Computed values

[DFT (r2SCAN)] Cr3Si-type Nb₃Si, Ni as a dilute alloying solute: heat of solution of Ni = -0.46 eV, heat of solution of Ni at saturation = 0.25 eV, change of volume by one atom of Ni = -0.5 Å³
[DFT (r2SCAN)] orthorhombic MnFe₆Co₅ (Cmmm, #65), Ni as a dilute alloying solute: heat of solution of Ni = -0.74 eV, heat of solution of Ni at saturation = -0.29 eV, change of volume by one atom of Ni = -2.0 Å³
[DFT (r2SCAN)] trigonal Hf₃C₂N (P3̄m1, #164), Ni as a dilute alloying solute: heat of solution of Ni = 1.38 eV, heat of solution of Ni at saturation = 2.20 eV, change of volume by one atom of Ni = 9.0 Å³